cobalt triantimonide (CoSb3) (space group No. 204) / HSE06 / elastic constant C33: 209 GPa / elastic constant C44: 60.3 GPa / elastic constant C66: 60.3 GPa
indium (In) (space group No. 139) / revTPSS / elastic constant C33: 56.3 GPa / elastic constant C44: 9.1 GPa / elastic constant C66: 6.8 GPa [experiment: C33 = 44.4 GPa (single crystal, 293 K), C44 = 6.51 GPa (single crystal, 300 K), C66 = 12.1 GPa (tetragonal, single crystal)]